First-principles data

When a surface Al atom (bonded to 2 F and 2 O, and to Cl of the adsorbate; 0.1 Å below the adsorbate-free surface's top heavy atom) beside intact adsorbed BCl3 on amorphous Al2O3 bearing 7.2 fluorine atoms per square nanometer (adsorbate coverage of 0.90 per nm²) is calculated with r2SCAN+rVV10 (remark: one small patch, and a learned potential made the glass; the surface is metastable, as it has a lower form; partly dissociated, with a bond stretched by over 18%; at best metastable, as a reacted form is lower; a bond of the surface opens), the min. Al-F bond distance is 1.65 angstrom, the Al-F bond length (max) is 1.85 angstrom, the min. Al-O bond distance is 1.77 angstrom, the Al-O bond length (max) is 1.84 angstrom and the bond length between surface Al and adsorbate Cl is 2.59 angstrom.